According to hybrid DFT (HSE06), a ZnSnSbP(010) slab (space group Cc, monoclinic) (outermost layer SnSb, subsurface P, from the bulk band edges) has an IP of 4.95 eV.

At the hybrid DFT (HSE06) level, a Ba₂Cu₂O₅(100) slab (space group Pna2₁, orthorhombic) (outermost layer O (out of BaO), subsurface Cu, Ba (out of BaO) and O, from the bulk band edges) shows an electron affinity χ of 2.97 eV.

According to r2SCAN+rVV10, the (100) surface of Ba2SnTe2S2 (space group P21/m) (ending in Te over Te and Sn) has a directionally averaged tensile surface stress of 0.0 N/m.

According to r2SCAN+rVV10, a Ba₂Mn₂Sb₂O(0001) slab (space group P6₃/mmc, hexagonal) (outermost layer BaO, subsurface Mn, from the bulk band edges) has an IP of 1.90 eV.

According to r2SCAN with HSE06 band edges, Ba on Sr's site in Sr3O(CO4) (space group I4/mcm) (site 4a at 0 0 0.25, in the growth that favours it most) (remark: further charges may be stable) has a defect formation enthalpy with the Fermi energy at midgap of 0.45 eV.

At the r2SCAN with HSE06 band edges level, P-site C (C_P) in CdP₂ (space group I4₁22, tetragonal) (in the growth that favours it most) (remark: further charges may be stable) shows a formation energy in the +1 charge state with the Fermi level at the valence band maximum of 2.42 eV, a formation energy in the 0 charge state with the Fermi level at the valence band maximum of 2.90 eV and a formation energy in the -1 charge state with the Fermi level at the valence band maximum of 3.32 eV.

According to r2SCAN+rVV10 with HSE06 band edges, N on Te's site in Cu2Al2Te3S (space group C2) (site 4c at 0.25 0.72 0.76) has an ε(0/1−) − E_v of 0.06 eV and an E_c − ε(0/1−) of 2.00 eV.

At the DFT (r2SCAN) level, a self-trapped electron polaron in ordered Mg₀.₈Hg₀.₂S (space group R3m, rhombohedral) (remark: no self-trapped carrier was found) shows an energy gain upon self-trapping of 0.00 eV.

According to hybrid DFT (HSE06), Al-site Li next to Al-site Ca (Li_Al–Ca_Al) in AlN (remark: shallow levels aren't counted) has a minimum stable charge of -3 e.

At the DFT (r2SCAN) level, a La₅Ru₂Sn(001) slab (space group I4/mcm, tetragonal) (outermost layer Sn, subsurface 2 La and, on the other side, outermost layer 2 La, subsurface LaRu₂) shows a γ_avg of 0.81 J m⁻² and an average of the principal surface stresses (mean of both faces, tension positive) of 0.2 N/m.

According to r2SCAN+rVV10 with HSE06 band edges, Pt-site Cr (Cr_Pt) in Rb₂Pt₃S₄ (space group Fmmm, orthorhombic) (site 8e at 0.25 0.25 0, in the growth that favours it most) (remark: further charges may be stable) has a defect formation enthalpy with the Fermi energy at midgap of 0.37 eV.

At the DFT (r2SCAN) level, an orthorhombic BiF₃(001) slab (outermost layer 2 F, subsurface F, from the bulk band edges) shows an IP of 7.59 eV.

At the r2SCAN with HSE06 band edges level, Mg-site Dy (Dy_Mg) in Mg₃MoN₄ (space group Pmn2₁, orthorhombic) (site 2a at 0 0.16 0) (remark: further charges may be stable) shows a ZPL position for hole capture by a center of charge 0 of 3.14 eV, an E_rel (h⁺ capture at q = 0) of 0.67 eV, a mean phonon energy ħω for hole capture at q = 0 of 83 meV, a S (Huang–Rhys, lower bound) for h⁺ capture at q = 0 of 8.1, a classical barrier ΔE_b for non-radiative hole capture in the 0 charge state of 2.28 eV and an E_em (radiative h⁺ capture, initial charge 0) of 2.47 eV.

At the r2SCAN+U level, the (01-1) surface of CaMn4Si5O15 (space group P-1) (ending in half a plane of O over Mn (out of MnO), O (out of MnO), half a plane of O and Si) shows a directionally averaged tensile surface stress of 1.2 N/m.

At the r2SCAN with HSE06 band edges level, Al on the Li site (Al_Li) in alpha-Li₅AlO₄ (site 8c at 0.1 0.14 0.13) (remark: further charges may be stable) shows a ZPL position for hole capture by a center of charge +1 of 5.01 eV, an E_rel (h⁺ capture at q = +1) of 1.89 eV, a mean phonon energy ħω for hole capture at q = +1 of 72 meV, a S (Huang–Rhys, lower bound) for h⁺ capture at q = +1 of 26.2, a classical barrier ΔE_b for non-radiative hole capture in the +1 charge state of 1.29 eV and an E_em (radiative h⁺ capture, initial charge +1) of 3.12 eV.

According to r2SCAN+rVV10, the (010) surface of InTeS (space group P21/c) (ending in InTe over 2 S, from the bulk band edges) has an electron affinity χ of 4.75 eV.

At the r2SCAN+rVV10 level, NbS2Br2 (space group P-1) shows a monolayer thickness t (top to bottom atomic plane) of 4.06 Å, a layer strain upon isolation from the bulk of 0.0 %, a stacking period per layer in the parent crystal of 6.52 Å and a closest interlayer contact distance of 3.60 Å.

According to DFT (r2SCAN), a barite-type BaBeF₄(100) slab (outermost layer Ba, subsurface F, from the bulk band edges) has an electron affinity χ of -1.48 eV.

At the DFT (r2SCAN) level, the neutral Bi vacancy (V_Bi) in tetragonal β-Bi₂O₃ (Bi-rich) shows an E_f (unrelaxed) of 8.14 eV and a change in total magnetic moment of 1 μB.

At the hybrid DFT (HSE06) level, a Sr₃WO₆(001) slab (space group P2₁/c, monoclinic) (outermost layer O, subsurface 2 Sr, from the bulk band edges) shows an IP of 5.44 eV.

According to r2SCAN with HSE06 band edges, the Nb vacancy (V_Nb) in InNbO₄ (space group C2/m, monoclinic) has a number of unpaired spins in charge state -5 of 0.00.

At the hybrid DFT (HSE06) level, a Sr₃Nb₂O₈(011̄2) slab (space group R3̄m, rhombohedral) (outermost layer O, subsurface SrO, from the bulk band edges) shows an electron affinity χ of 1.07 eV.

According to DFT (r2SCAN), an AgGeNbO₅(110) slab (space group C2/c, monoclinic) (outermost layer O, subsurface AgGeO) has a displacement of surface oxygen atoms away from the middle of the slab of -0.14 Å.

At the DFT (r2SCAN) level, the (101) surface of Mg3Au2Sn (space group P4/mmm) (ending in Au over Mg) shows an electron work function of 3.95 eV.